Computed values

At the DFT-r2SCAN level, the (10-10) surface plane of AuAg5 (#189) (17.1 Å thick film) shows a specific surface energy of 1.02 J/m^2.